Formula & Theory & Minimum adsorbate–surface C–Ru distance [Å] & Largest C-C bond length inside the adsorbate [Å] & d_C–H of the adsorbed species [Å] \\
\hline
CHC(C)C on Ru(10-15) & rev-vdW-DF2 & 1.98 & 1.51 & 1.10 \\